Crystal & Case & Functional & Remark & Result \\
\hline
clean strained-Si (001) surface (2×1, −3.0% in-plane strain) & reaction Si2H6(g) → SiH3* + SiH3* (dissociative adsorption; the two halves go to facing atoms of two dimer rows) at whichever two nearby dimer atoms give the lowest path (bare Si and bare Si), surface cell area 2.22 nm² & transition-state theory on r²SCAN+rVV10 & this method missed its lab check on barriers; a state with two lone dangling bonds may have a lower, spin-polarized form & log10 k (s⁻¹) for barrier crossing from the adsorbed state, 800 °C 9.7; log10 k (s⁻¹) for barrier crossing from the adsorbed state, 1000 °C 10.1 \\
clean Si(001)-2×1 terminated by a monolayer of Ge & reaction Si (second layer) + Ge (top layer) → Si (top layer) + Ge (second layer) (direct exchange between the top two layers; the two bonded atoms swap places directly, with no adatom or vacancy to help), surface cell area 2.36 nm² & transition-state theory on rev-vdW-DF2//r²SCAN+rVV10 & not checked against measurements & log10 k (k in s⁻¹) at 400 °C 3.0; log10 k (k in s⁻¹) at 600 °C 5.4; log10 k (k in s⁻¹) at 800 °C 7.0; log10 k (k in s⁻¹) at 1000 °C 8.0 \\